Computed values

crystal; system; functional; remark; result
elementary step MoO2Cl2* → MoOCl2* + O* on O-covered Mo(110) with 6.2 preadsorbed O atoms per nm²; surface cell area 1.12 nm²; optB88-vdW//rev-vdW-DF2; "this method puts whole depositions too far uphill; the layer rearranges into a higher form than its reference, and a lower one may exist; an adsorbed state may be short-lived; it may split as it lands"; reaction energy with each species adsorbed separately 0.12 eV
a-SiO2 with a surface OH coverage of 4.1 per nm²; "reaction O-[C6H15Si]* + Hf(NMe2)4 → O-Hf(NMe2)3* + [C6H15Si]NMe2 (Hf(NMe2)4 = tetrakis(dimethylamido)hafnium) at a full inhibitor layer of butyl(dimethylamino)dimethylsilane (bound by SiMe2(nBu)(NMe2) + H* → SiC6H15* + C2H7N; 2.1 per nm²), 1.45 nm² supercell"; HSE06-D3(BJ)//r2SCAN+rVV10; "not checked against measurements; one patch of a glass that a learned potential made; the slab has a lower form"; ΔE_r for forming the adsorbed products from the non-interacting reactants 0.69 eV
the reaction Al(CH3)* → Al* + CH3* on Rh(211); -; rev-vdW-DF2; this method puts whole depositions too far uphill; reaction energy with each species adsorbed separately -0.11 eV
the reaction N2H4* → NH2NH* + H* on Ru(0001); -; r2SCAN+rVV10//rev-vdW-DF2; not checked against measurements; reaction energy with each species adsorbed separately -0.81 eV
reaction Ir(cyclo[CCH2CH2CHCHCH2CH2CH])* → Ir* + cyclo[CCH2CH2CHCHCH2CH2CH]* on Si-terminated IrSi(011) (axes b < a < c); -; rev-vdW-DF2; this method puts whole depositions too far uphill; reaction energy with each species adsorbed separately 1.58 eV
cyclo[CCCH2CH2CCCH2CH2]_ad + O_ad → cyclo[CCCH2CH2CCCH2CH]_ad + OH_ad on the (211) surface of Ir; -; r2SCAN+rVV10//rev-vdW-DF2; not checked against measurements; reaction energy with each species adsorbed separately -0.24 eV
amorphous MoO3 with 4.1 OH per nm² (a model of molybdenum's native oxide); reaction O-H* + Hf(MeCp)2Me(OMe) → O-Hf(MeCp)2(OMe)* + CH4 (Hf(MeCp)2Me(OMe) = methoxo(methyl)bis(methylcyclopentadienyl)hafnium), 1.46 nm² cell; optB88-vdW//r2SCAN+rVV10; "not checked against measurements; one patch of a glass that a learned potential made"; "ΔE, separated reactants → separated products -2.72 eV; energy of the separated products relative to the separated reactants, with surface annealing -2.81 eV"
the reaction SiHF2* → SiF2* + H* on Si-terminated NbSi2(10-12); -; rev-vdW-DF2; not checked against measurements; reaction energy with each species adsorbed separately -0.17 eV
amorphous hydrogenated silicon with 10 at.% hydrogen content (simulated as H12Si108); reaction Si-Si + NH3 → Si-NH2 + H-Si of one molecule with one Si-Si bond, at one representative 2.36 Å bond, attacked Si coordinated to 4 Si, leaving Si coordinated to 4 Si at 88°, 102° and 111° to that bond; rev-vdW-DF2 on r2SCAN+rVV10 geometries; "the same calculation in r2SCAN+rVV10 missed its lab check on reaction energies; a learned potential made the glass; other bonds change too; some cells of the glass have a lower form; the search may have missed a lower form"; energy of reaction from the separated gas molecule and glass, negative when energetically favored 2.10 eV
bare TiN(100); "reaction BuCCH → C6H9* + H* (by C-H scission, on the surface's metal atoms; BuCCH = 1-hexyne), 1.16 nm² cell"; rev-vdW-DF2//r2SCAN+rVV10; not checked against measurements; ΔE_r for forming the adsorbed products from the non-interacting reactants, with the surface annealed -0.25 eV
reaction HBr* → Br* + H* on Si-terminated C54-TiSi2(111) precovered with 18.4 Si per nm²; surface cell area 1.36 nm²; optB88-vdW//rev-vdW-DF2; "not checked against measurements; the surface itself rearranges; the layer rearranges into a lower form than its reference; an adsorbed state may be short-lived; the layer is metastable"; reaction energy with each species adsorbed separately -2.39 eV
amorphous Ta2O5 with 4.7 OH per nm²; "reaction O-[C4H12NSi]* + MoCl5 → O-MoCl4* + [C4H12NSi]Cl at a full inhibitor layer of bis(dimethylamino)dimethylsilane (bound by SiMe2(NMe2)2 + H* → SiC4H12N* + C2H7N; 3.1 per nm²), less one molecule per cell,, 1.27 nm² cell"; r2SCAN+rVV10; "not checked against measurements; one patch of a glass that a learned potential made; other bonds change too; the slab has a lower form"; "ΔE_r for forming the adsorbed products from the non-interacting reactants -0.37 eV; ΔE, separated reactants → separated products -0.65 eV"
non-crystalline Si2N2O; reaction Si-O + HF → Si-F + H-O of one molecule with one Si-O bond, scission of a representative 1.64 Å bond, with 1 O and 3 N around the attacked silicon and 2 Si subtending 114° at the leaving oxygen; r2SCAN+rVV10; "this method missed its lab check on reaction energies; a learned potential made the glass; the attacked bond doesn't fully break"; energy of reaction from the separated gas molecule and glass, negative when energetically favored 1.21 eV
CH3CH2CH2* dissociation to CH3CH2CH* + H* over Si-terminated TiSi(210) (lattice constants b < c < a); -; rev-vdW-DF2; not checked against measurements; reaction energy with each species adsorbed separately -0.25 eV
non-crystalline HfO2; reaction Hf-O + CH3OH → Hf-OCH3 + H-O of one molecule with one Hf-O bond, for cleavage of one 1.92 Å bond selected for a low transition-state energy, where the attacked Hf has 7 O neighbors and the departing O has 2 Hf neighbors, with an Hf–O–Hf angle of 113°; r2SCAN on r2SCAN+rVV10 geometries; "the same calculation in r2SCAN+rVV10 missed its lab check on reaction energies; a learned potential made the glass; other bonds change too; the search is unsure in glasses with a metal; the molecule falls apart with no barrier; the attacked bond doesn't fully break"; energy of reaction from the separated gas molecule and glass, negative when energetically favored 0.20 eV
OH-covered bixbyite In2O3(111), bridging OH site density 3.4 per nm²; reaction OH* + aniline → NHPh* + H2O (surface group's replacement), 1.78 nm² surface cell; HSE06-D3(BJ)//r2SCAN+rVV10; "not checked against measurements; the product isn't quite the equation's"; "energy of reaction between isolated reactants and isolated products 0.16 eV; ΔE_rxn from the separated reactants to the adsorbed products, prior to desorption -1.03 eV; desorption energy E_des (gaseous product) 1.19 eV"
Ge(100)(2×1)-H, one H atop each dimer atom; etch step (*Ge)2(*GeH)GeH + N2O(g) → (*Ge)(*GeH)GeH-O-*Ge + N2(g) (N2O inserting O into the Ge-Ge back bond), 1.28 nm² surface cell; r2SCAN+rVV10; "not checked against measurements; other bonds change too"; "E_rxn, isolated reactants to isolated products -2.49 eV; ΔE_rxn (separated reactants → adsorbed products, before desorption) -2.60 eV; desorption energy of the product molecule 0.12 eV"
non-crystalline HfSiO4; reaction Hf-O + NH3 → Hf-NH2 + H-O of one molecule with one Hf-O bond, at one 1.97 Å bond selected for low transition-state and product energies, attacked Hf coordinated by 6 O, leaving O by 2 Hf, Hf–O–Hf angle 107°; r2SCAN on r2SCAN+rVV10 geometries; "the same calculation in r2SCAN+rVV10 missed its lab check on reaction energies; a learned potential made the glass; other bonds change too; the search is unsure in glasses with a metal; the attacked bond doesn't fully break"; energy of reaction from the separated gas molecule and glass, negative when energetically favored -0.80 eV
Si0.5Ge0.5(100)-(2×1) surface, each dimer atom capped by one H; "etch step H(g) → H (on its neighbour Ge), with the surface's Ge-Ge parted (the first reaction of H• near the Ge-Ge back bond of (*Ge)2GeH2; once the site has reacted with 1 H2), 1.22 nm² surface cell"; HSE06-D3(BJ)//r2SCAN+rVV10 with a ωB97M-V cluster correction; "not checked against measurements; one random arrangement of the alloy"; E(product) − E(separated reactants) -0.86 eV
the reaction Al(CH3CH(CH2)CH3)2* + TaI5* → Al(CH3CH(CH2)CH3)2I* + TaI4* on Al-terminated Al3Ta(110); -; RPBE//rev-vdW-DF2; this method puts whole depositions too far uphill; reaction energy with each species adsorbed separately -1.39 eV
acac loss from adsorbed SiH3OC(CH3)(CHC(CH3)(O)), giving acac* + SiH3*, on Ni/Si-terminated NiSi(111); acac: acetylacetonate; rev-vdW-DF2; "not checked against measurements; a lower, chelated state may have been missed"; reaction energy with each species adsorbed separately -0.83 eV
reaction B2* → 2 B* on Si-terminated MnP-type RhSi(011) (axes b < a < c); -; r2SCAN+rVV10//rev-vdW-DF2; not checked against measurements; reaction energy with each species adsorbed separately 0.70 eV
clean (110) face of InP; reaction Al (adatom) + In (top layer) → Al (top layer) + In (adatom) (an adatom's exchange into the top layer), 1.47 nm² surface cell; r2SCAN+rVV10; not checked against measurements; "Δ_rE -0.93 eV; ΔE_r to the product at the lowest-energy site found -1.03 eV"
NH2/NH-terminated amorphous Si3N4 (4.3 NH2/nm², 4.3 NH/nm²); "reaction [C6H5S]* + MoCl5 → Cl* + [C6H5S]MoCl4 at a full inhibitor layer of benzenethiol (bound by PhSH + NH2* → C6H5S* + NH3; 3.4 per nm²), less one molecule per cell,, 1.16 nm² supercell"; r2SCAN+rVV10; "not checked against measurements; its edge-sharing tetrahedra may be unusually reactive; its electronic state is in doubt; one patch of a glass that a learned potential made; the slab has a lower form"; ΔE_r for forming the adsorbed products from the non-interacting reactants -1.46 eV